{"compound": "Rb2ScInO4", "space_group": "P-3m1", "method": "r2SCAN meta-GGA", "formation energy [eV per atom]": -2.33}
{"compound": "Ba2CaO6", "space_group": "C2/c", "method": "r2SCAN+rVV10", "formation energy [eV per atom]": -2.15}
{"compound": "δ-YH2", "space_group": "Fm-3m", "experiment": "formation enthalpy = -226 kJ/mol (from hydrogen-saturated metal and H2 gas, van't Hoff plot)", "method": "r2SCAN meta-GGA", "formation energy [eV per atom]": -0.80}
{"compound": "Hf3InS6", "space_group": "P-31m", "method": "r2SCAN meta-GGA", "formation energy [eV per atom]": -1.59}
{"compound": "CdLa2Se4", "space_group": "P2/c", "method": "r2SCAN+rVV10", "formation energy [eV per atom]": -1.78}
{"compound": "GeKNi", "space_group": "P4/nmm", "method": "r2SCAN+rVV10", "formation energy [eV per atom]": -0.16}
{"compound": "Th2Ge2As", "space_group": "I4/mmm", "method": "r2SCAN+rVV10", "formation energy [eV per atom]": -0.90}
{"compound": "F6I2Na3Ta", "space_group": "P-3", "method": "r2SCAN+rVV10", "formation energy [eV per atom]": -2.79}